orthorhombic Mn$_3$Rh$_4$Al (space group #47) by r2SCAN meta-GGA → nearest neighbours (Rh–Al) 2.57 Å, nearest neighbours (Mn–Rh) 2.61 Å
monoclinic Gd$_8$Rh$_5$C$_{12}$ (space group #12) by r2SCAN meta-GGA → nearest neighbours (C–C) 1.29 Å, nearest neighbours (Rh–C) 1.96 Å, nearest neighbours (Gd–C) 2.38 Å